We ran r2SCAN on Co2AlSi [P4/mmm] and found that its second-order elastic constant C11 is 404 GPa, its second-order elastic constant C12 is 101 GPa, its second-order elastic constant C13 is 156 GPa, its second-order elastic constant C33 is 338 GPa, its second-order elastic constant C44 is 150 GPa and its second-order elastic constant C66 is 97.4 GPa.

When Ga4IrPdSc2 [Amm2] is calculated with r2SCAN, the N(EF) with SOC is 0.50 per eV per atom.

When BeBr4CsRb [P21/m] is calculated with r²SCAN+rVV10, the E_f is -1.73 eV atom⁻¹.

We ran r2SCAN on CrMn8Nb3 [Cm] and found that its density of states at the Fermi level is 0.61 per eV per atom.

When Ag6GeO4(SeO4) [I41/amd] is calculated with r2SCAN, the free-carrier plasma frequency is 0.35 eV, the Fermi-surface rms average of vF is 1.54 ×10⁵ m/s, the ρ0λ product is 709 ×10⁻¹⁶ Ω m², the minimum unscreened plasma frequency is 0.34 eV, the ħω_p (max) is 0.35 eV and the ρλ along the most favorable axis is 676 ×10⁻¹⁶ Ω m².

When AuIn6Bi2 [P2/m] is calculated with r²SCAN+rVV10, the Bi-site Vzz is 17.9 ×10²¹ V/m², the asymmetry parameter η of the Bi EFG tensor is 0.08, the magnitude of CQ(Bi) is 182 MHz and the highest Bi NQR frequency is 30.4 MHz.

When Hf3Rh4Ti [P4/mmm] is calculated with r2SCAN, the ε1 at 633 nm is -1.4 and the optical dielectric constant (imaginary part, 633 nm) is 10.

When Ir5Mn [P2/m] is calculated with r2SCAN, the abs(m_spin) on Mn (SOC) is 3.55 μ_B.

When Ca2AgCuF8 [P-1] is calculated with r²SCAN+U, the nearest-neighbour bond length d(Cu–F) is 1.90 Å, the nearest-neighbour bond length d(Ag–F) is 2.08 Å and the nearest-neighbour bond length d(Ca–F) is 2.31 Å.

When C10H18Cu3N4O16P4 [P-1] is calculated with r²SCAN+rVV10, the nearest-neighbour bond length d(Cu–O) is 1.92 Å.

When Ce2CrCs2Se6 [C2/m] is calculated with r²SCAN+rVV10, the degree of spin polarization of the current is 100 %.

When NaBiMnF6 [P-31c] is calculated with r²SCAN+U, the magnitude of CQ(Bi) is 8.20 MHz, the highest Bi NQR frequency is 1.36 MHz, the Mn-site Vzz is 0.64 ×10²¹ V/m², the asymmetry parameter η of the Mn EFG tensor is 0.00, the magnitude of CQ(Mn) is 5.08 MHz and the highest Mn NQR frequency is 1.53 MHz.

When CuFeSb2 [P-3m1] is calculated with r2SCAN, the abs(m_spin) on Fe (SOC) is 2.58 μ_B.

When As2CoSrV [I-4m2] is calculated with r2SCAN, the ε″ (interband, 0.5 eV) is 11, the ε″ (interband, 0.75 eV) is 5.3, the ε″ (interband, 1 eV) is 10, the ε″ (interband, 1.25 eV) is 12, the ε″ (interband, 1.5 eV) is 12 and the ε″ (interband, 2 eV) is 9.9.

We ran r2SCAN on CrFeMnSi [F-43m] and found that its ε″ (interband, 3 eV) is 36 and its ε″ (interband, 5 eV) is 8.0.

When MnGa2Se4 [P-42m] is calculated with r²SCAN+rVV10, the number of electrons in occupied 3d states per Mn atom is 5.3, the centre of gravity of the occupied Mn 3d states with respect to the top of the valence band is -2.86 eV, the number of electrons in occupied 4s states per Ga atom is 1.0, the centre of gravity of the occupied Ga 4s states with respect to the top of the valence band is -7.47 eV, the number of electrons in occupied 4p states per Ga atom is 1.7 and the number of electrons in occupied 4p states per Se atom is 4.6.